[DD-r2SCAN] m-HfO₂, sulfur substitutional on oxygen, 3-fold Hf-coordinated O site, mean distance 2.08 Å, total magnetic moment 0 μB for q = +6 and 1 μB for q = +5, metastable configuration for q = +5 (remark: it has rearranged away from the named sites; the same atoms are lower as another defect; one charge is never the lowest (negative U); an unsure charge correction; the carrier changes its orbital on the way; such barriers missed their lab check, and real ones can be far lower): Marcus capture barrier (electron capture at charge +6) = 0.12 eV